DFT-PBE run on HfRh3 (Pm-3m) finished: N(E) within ~0.4 eV of EF = 0.911 states/eV per atom
DFT-PBEsol run on C15 HfW2, neutral missing Hf atom, 24-atom cell finished: N(E) within ~0.4 eV of EF = 0.700 states/eV per atom